DFT results

Ba₂PbHfO₆ [P4/mmm, #123] by SevenNet-0+D3(BJ) (machine-learned potential) → formation energy -2.67 eV/atom
Mn₆InSnC₂ [P4/mmm, #123] by WC → net magnetic moment 0.72 μB/atom
Au3InBi [P2/m], -2% biaxial strain in the (001) plane by PBEsol → lattice constant a 5.896 Å, lattice constant b 4.667 Å, lattice constant c 8.046 Å, density 13.72 g/cm³, mean distance to the nearest neighbour 2.791 Å, shortest distance from Au to its first shell of neighbours 2.732 Å
CoPd₂Si₆ [I4/mmm, #139] by PET-OMat-S (machine-learned potential) → volume 15.0 Å³/atom